Simulation summary

When Fe2Ga2S5 [No. 164] is calculated with r2SCAN+rVV10, the heat of formation is -0.7 eV atom⁻¹.